First-principles data

Calculations on the point defect Si_Ga (site 3 of 3) in monoclinic Ga3AlAs2Bi2 (space group Pm) (x_Si = 8.33%) with DFT (PBE) yield a lattice parameter along the a axis of 7.456 Å, a lattice constant b of 4.319 Å, a length of lattice vector c of 7.487 Å, an average nearest-neighbor distance at the 4-coordinate dopant site of 2.593 Å and a lattice volume change on a per-atom basis of 0.268 %.